Computed values

compound  system  theory  remark  result
Mo(CH3)I3* fragmentation step giving MoI3* + CH3* on an Mo(110) slab  -  harmonic transition-state theory on rev-vdW-DF2  this method missed its lab check on barriers; DFT didn't follow the whole path; the saddle is mainly another motion than the bond's breaking; further bonds break past the saddle  200 °C forward rate constant, log10(k/s⁻¹) 6.6; 300 °C forward rate constant, log10(k/s⁻¹) 7.6; 400 °C forward rate constant, log10(k/s⁻¹) 8.3
non-crystalline InGaZnO4 with 6.9 surface OH per nm²  reaction O-SiH2(NEt2)* + H2O → O-SiH2(OH)* + HNEt2 (co-reactant's ligand exchange; following O-H* + SiH2(NEt2)2 → O-SiH2(NEt2)* + HNEt2; the grafted Si is bonded to one O of the surface), in-plane supercell area 1.16 nm²  HSE06-D3(BJ)//r2SCAN+rVV10  not checked against measurements; one patch of a glass that a learned potential made  reactant adsorption energy (negative if bound) -0.80 eV; net reaction energy including product desorption, from separated reactants to separated products -0.19 eV; reaction energy for the lowest-energy site found, between separated reactants and separated products -0.40 eV; reaction energy from separated reactants to adsorbed products, before desorption -1.00 eV; E_des of the gaseous product 0.80 eV
[TaO(C2HO4)(C2O4)(H2O)2](aq)  pentagonal bipyramidal, singlet, ligand bound by 4 carboxyl O, protonated at carboxyl O; ligand, in any protonation state: oxalate  ωB97M-V/SMD//B3LYP-D4 with 12 explicit outer waters  -  combined IAO charge of all outer-sphere H2O molecules 0.26 e
methylated amorphous SiO2 with 2.8 × 10¹⁴ Si-CH3/cm² and 1.4 × 10¹⁴ OH/cm² (SiOCH model)  reaction O-H* + RuCp2 → O-Ru(C5H5)* + CpH (RuCp2 = bis(cyclopentadienyl)ruthenium) at a full inhibitor layer of butylphosphonic acid (bound by BuPO3H2 + OH* → PC4H10O3* + H2O; 0.7 per nm²), in-plane cell area 1.45 nm², pressure of the gas 10 Pa  transition-state theory on r2SCAN+rVV10  not checked against measurements; one patch of a glass that a learned potential made; the slab may have a lower form; with estimated vibrations  log10(net TOF / s⁻¹) at 150 °C, without competing reactions -26.0; log10(net TOF / s⁻¹) at 250 °C, without competing reactions -20.2; log10(net TOF / s⁻¹) at 350 °C, without competing reactions -16.2
TiN(111), with a full layer of O in the places of the next N, after adsorbing 12.9 Cl per nm²  removal of one surface atom as TiCl3(g), 0.93 nm² cell  rev-vdW-DF2//r2SCAN+rVV10  not checked against measurements; a rebuilt layer, which a real surface needn't reach; an upper bound  removal energy of the most easily removed site found, with surface species providing any ligands 2.95 eV
gas-phase reaction TiCpCl3 → TiCl3 + Cp  -  rev-vdW-DF2//PBE0-D3(BJ)  not checked against measurements  reaction enthalpy ΔrH at T = 298 K 331.6 kJ mol⁻¹
inward diffusion of H at the Al-terminated Al3Ti(110) surface  1.4 H atoms/nm², from its most stable site up to 2.15 Å deep to that 2.15 to 4.3 Å deep  RPBE on rescaled rev-vdW-DF2 geometries  not checked against measurements  overall activation barrier Ea (not ZPE-corrected) 0.18 eV
wurtzite GaN with B on 8.33% of the cation sites  (0001) film at -2% biaxial strain, one quasi-random Ga44B4N48 cell, lowest unconstrained path found for polarization reversal in 48 formula units  r²SCAN  not checked against measurements  energy barrier for polarization reversal 117.8 meV per formula unit
polar orthorhombic Hf0.5Zr0.5O2 (space group 29) with a cation-site Ce fraction of 6.25%  (111)-oriented film at 0% epitaxial strain, biaxial, one Hf15Zr15Ce2O64 special quasirandom structure, uniform switching in which polar layers become spacers and vice versa  r2SCAN+rVV10  this method missed its lab check; real films switch at far lower fields  intrinsic coercive field for forward switching, from the steepest slope of the energy path 12.4 MV/cm; theoretical intrinsic coercivity from the steepest slope of the polarization-reversal path, backward 12.3 MV/cm
free-standing 1T-HfS2 monolayer with I at the S site  -  r2SCAN+rVV10  depends on the cell's size; a lower bound, as the guest's own compounds aren't counted; not checked against measurements  neutral-state formation energy at Hf-rich chemical potentials, with solid iodine as the I source -1.39 eV; neutral-state formation energy at S-rich chemical potentials, with solid iodine as the I source 1.21 eV
gaseous ReMe3  name: trimethylrhenium  ωB97M-V//ωB97X-D3(BJ)  -  Re 5d character of the orbital vacated on vertical ionization 75 %; Re 6s character of the orbital vacated on vertical ionization 20 %; hole-orbital RMS radius (vertical ionisation) 1.4 Å
Si-Ge bond breaking by HF(aq) in SiGe modeled as a SiF3-GeH3 cluster  3 extra explicit H2O, [etchant] = 1 M, associative pathway  DLPNO-CCSD(T)/CBS//B3LYP-D4 plus ωB97M-V/SMD solvation  this method missed its lab check; a lower path may exist; ωB97M-V's barriers for Ge and SiGe are far above those from measured etch rates  effective activation Gibbs energy at 25 °C (maximum rise above the lowest preceding minimum, reactants included) 93.4 kJ mol⁻¹; decadic logarithm of the Eyring–Polanyi rate per bond in s⁻¹ at 25 °C with etchant at 1 mol dm⁻³ -3.6
m-HfO2  B_i center, charge -1, atom: Hf with 7 O at 2.12 to 2.27 Å and 1 B at 2.31 Å, 2.3 Å from the defect  r²SCAN  -  ground-state Bader charge of Hf 2.45 e; defect-induced change in the Bader charge on hafnium -0.20 e
beta-ZrF4 (100)  reaction Zr(NH3)* + NH3(g) → Zr(NH3)2* at a top Zr atom (originally bonded to 6 F), 1.54 nm² slab cell  HSE06-D3(BJ)//r2SCAN+rVV10  not checked against measurements  reaction energy ΔE for taking up the ligand -1.04 eV
Cu(110) + 8.4 I/nm² (adsorbed on the bare surface)  0.72 nm² slab cell  rev-vdW-DF2//r2SCAN+rVV10  a rebuilt layer, which a real surface needn't reach; r2SCAN+rVV10 missed its lab check on level shifts  Φ 5.22 eV; Φ(modified) − Φ(unmodified) 0.49 eV
non-crystalline Ta2O5 with 4.7 surface OH groups per square nanometer  reaction SiMe3(NMe2) → SiMe3* + NMe2* (SiMe3(NMe2) = (dimethylamino)trimethylsilane), in-plane cell area 1.27 nm²  r2SCAN+rVV10  one patch of a glass that a learned potential made; the slab has a lower form  Si–O bond length of the newly formed bond in the product 1.72 Å; N–Ta bond length of the newly formed bond in the product 1.98 Å
Al(N(CH3)2)2(Me-amd) adsorbed on Al-terminated θ-CuAl2(001)  Me-amd: N,N'-dimethylacetamidinate  RPBE//rev-vdW-DF2  the same calculation in rev-vdW-DF2 missed its lab check  surface binding energy of the adsorbate, Eb (negative if bound) -0.07 eV; formation energy ΔEf with respect to solid aluminum and gaseous CH4, NH3 and H2 8.65 eV
non-crystalline In–Ga–Zn oxide with [In]:[Ga]:[Zn] = 2:1:1  Zn atom (neighbours O at 1.97, 2.01, 2.03 and 2.18 Å; nearest metal Ga at 2.98 Å; 2.59 Å from the defect) at interstitial H (charge 0; as H on metal; nearest metals Ga at 1.9 Å, Zn at 2.6 Å, Ga at 2.7 Å, Ga at 2.8 Å and In at 2.9 Å)  r²SCAN  a learned potential made the glass; the isotropic part lacks core polarization; this form is never the stable one in HSE06  ⁶⁷Zn isotropic hf coupling -9.3 MHz; smallest-magnitude ⁶⁷Zn A-tensor principal component -9.0 MHz; principal ⁶⁷Zn HFCC (middle in magnitude) -9.3 MHz; principal ⁶⁷Zn hyperfine coupling constant of largest magnitude -9.6 MHz
gas-phase reaction Ti(nBu)(NMe2)3 → TiH(NMe2)3 + C4H8  C4H8: 1-butene  PBE0-D3(BJ)//ωB97M-V  not checked against measurements  ΔH^‡(298 K), single step 152.5 kJ mol⁻¹
O at an asymmetric GB (misorientation angle 77°, planes (9 -5 -4 -3)/(-3 8 -5 -7)) in Ru (hcp)  lowest arrangement found, 2.17 solute atoms per nm²  RPBE  not checked against measurements; the solute changed the boundary's structure  segregation energy from its most stable site in bulk Ru, mean per solute atom (negative if bound) -2.44 eV
SiF3N(CH3)2* → N(CH3)2* + SiF3* reaction on silicon-terminated IrSi(011) (axes b < a < c)  -  RPBE//rev-vdW-DF2  -  apparent activation energy relative to the gas-phase reactant 0.53 eV
aqueous cleavage of the Si-O bond of Si(CH3)3-OSiH3 (a cluster model of a low-k organosilicate) by acetic acid  plus 3 explicit H2O, etchant conc. 1 M, proceeding directly with no adduct on a path other than the lowest found  LC-ωPBE-D3(BJ)/SMD//B3LYP-D4  this method missed its lab check  effective activation Gibbs energy at 25 °C (maximum rise above the lowest preceding minimum, reactants included) 119.3 kJ mol⁻¹
near-interface regular oxygen atom, a-HfO2 on a-InGaZn4O7  3.7 Å into the amorphous HfO2 from interface 1, total charge +1, reaction: O-H → H on another O, sought towards the channel's middle  r²SCAN  one path at one site in one model; not checked against measurements  forward activation energy 0.66 eV; reverse barrier 0.22 eV; energy of the final state relative to the initial state 0.44 eV
hydroxylated m-ZrO2(-111) at a bridging OH coverage of 4.5 nm⁻²  S atom (in CH3O3S; bonded to 3 O and C) of the adsorbed product of the step OH* + MeSO3H → O3SMe* + H2O, areal coverage of 0.75 per square nanometer  HSE06 ΔSCF on r2SCAN+rVV10 geometries  not checked against measurements; the product may have lower forms  S 2p3/2 core-level shift relative to S bonded to 3 O and C in gas-phase MeSO3H -1.29 eV
the second transition state in the aqueous cleavage of the Ge-O bond of Ge(OH)3-OGe(OH)3 (a cluster model of GeO2) by F⁻  3 further explicit waters, etchant at 1 mol/L, associative path; at this point: Ge-O breaks  ωB97M-V/SMD//B3LYP-D4  -  Wiberg index of the scissile Ge–O bond to the leaving group 0.10; intrinsic atomic orbital (IAO) charge on the Ge center 1.80 e; IAO charge on the leaving O -1.01 e
clean Rh(111)  O atom (in ClMoO2; bonded to Mo, and to Rh of the surface; one of 2 alike) of the adsorbed product of the step MoO2Cl2 → MoO2Cl* + Cl*, areal coverage of 1.01 per square nanometer  RPBE ΔSCF on r2SCAN+rVV10 geometries  not checked against measurements; the product may have lower forms  O 1s core-electron binding energy shift (ΔCEBE) relative to O bound to Mo in an isolated MoO2Cl2 molecule once the adsorbate-free substrate's work function is added -3.34 eV
amorphous Si3N4 with 4.3 NH2 and 4.3 NH per nm²  tetrakis(dimethylamido)hafnium adsorbed on a full inhibitor layer of dichlorodimethylsilane (bound by SiMe2Cl2 + H* → SiC2H6Cl* + HCl; 2.6 per nm²), 1.16 nm² cell  transition-state theory on ωB97M-V//r2SCAN+rVV10  not checked against measurements; one patch of a glass that a learned potential made; the slab has a lower form; with estimated vibrations  Arrhenius activation energy of molecular desorption at 250 °C 0.77 eV; log10 k_des (k_des in s⁻¹) for desorption of the intact molecule at 150 °C 9.9; log10 k_des (k_des in s⁻¹) for desorption of the intact molecule at 250 °C 11.7; log10 k_des (k_des in s⁻¹) for desorption of the intact molecule at 350 °C 12.9
cubic In2O3  N_O-H_i pair, global-minimum configuration found for each charge state  r²SCAN  not checked against measurements  lowest eigenvalue of the elastic dipole tensor in charge state 0 (positive for lattice expansion) 2.7 eV; middle principal value of the elastic dipole tensor Pij at q = 0 (positive = expands the crystal) 3.8 eV; highest principal component of the elastic dipole tensor, P_max (charge state 0, positive for expansion of the host) 4.8 eV
amorphous In-Ga-Zn oxide (In:Ga:Zn = 1:3:6)  Ga atom (bonded to 4 O; 3.09 Å from the defect) at an O vacancy (charge 0; the missing O was bonded to 2 Ga and 1 Zn; nearest metals Ga at 1.3 Å, Ga at 1.7 Å, Zn at 2.3 Å, Ga at 3.1 Å and Zn at 3.1 Å)  r²SCAN  such values missed their lab check; a learned potential made the glass  gallium-71 quadrupolar coupling C_Q -14.7 MHz; quadrupolar asymmetry 0.35
lone Sn atom on free-standing graphene with a 4-vacancy cluster comprising one C site and its three adjacent sites  -  RPBE on r2SCAN+rVV10 geometries  the same calculation in r2SCAN+rVV10 missed its lab check  adsorption energy at the most stable site, relative to the isolated atom (positive = bound) 1.24 eV; energy of the most strongly bound site measured from the adatom state on the pristine sheet -1.27 eV
hexagonal GaN  Va_Ga-Va_N pair, charge +2, spin 1, about Cs symmetry, nucleus: Ga with 4 N at 1.93 to 1.95 Å, 1.93 Å from the atom with the most spin, mean of 2 alike  DD-PBE0 on HSE06 geometries  the isotropic part lacks core polarization  gallium-69 contact hyperfine constant -47.0 MHz; ⁶⁹Ga anisotropic hyperfine parameter b (A∥ = a + 2b) 0.41 MHz
reaction [Ru(H2O)6]³⁺ + C6H4O2²⁻ ⇌ [Ru(C6H4O2)(H2O)4]⁺ + 2 H2O in aqueous solution  ligand, in any protonation state: catecholate  ωB97M-V/SMD//B3LYP-D4 with no outer waters  this method missed its lab check; the method's mean absolute error on like measurements is 8.1 log units  log K for binding at 25 °C 46.6; ΔrG° at 25 °C -266.0 kJ mol⁻¹